TiNb11 (Cmmm, #65), -3% uniaxial strain along [100], other dimensions held by DFT-PBEsol → computed band-gap energy 0.00 eV
HgIn2S4 (I-4) by PBEsol+D3 (remark: without LO-TO splitting) → highest Γ-point phonon frequency 332 cm^-1